[r2SCAN] Ta₃VC₂As₂ (space group P3m1): reflectivity at 450 nm = 45 %, reflectivity at 550 nm = 52 %, reflectivity at 633 nm = 55 %, reflectivity at 650 nm = 55 %
[r2SCAN shifted to the HSE06 gap+SOC] sodium bismuth sulfide (space group R3̄m): theoretical offset of the absorption onset above the band gap = 0.20 eV, direct absorption onset at α = 10 μm⁻¹ = 2.18 eV, absorption coefficient at 589 nm from direct transitions = 6.7 per μm, ideal solar conversion efficiency of a 0.5 micron thick PV cell without phonon-assisted absorption = 24.8 %